DFT results

Task: estimate the r2SCAN+rVV10 result for the etch step (*Ge)(*GeF)(*Si)SiF + H(g) → (*Ge)(*GeF)SiHF + *Si• (H• breaking the Si-Si back bond) on Si0.5Ge0.5(100)-(2×1), with one F on each dimer atom (at a site with one Si that starts bonded to F at 1.59, Si at 2.35, Ge at 2.39 and Ge at 2.47 Å, whose 2.35 Å bond breaks, 1.22 nm² cell) (remark: one random arrangement of the alloy).
Answer: length of the new Si-H bond in the product 1.48 Å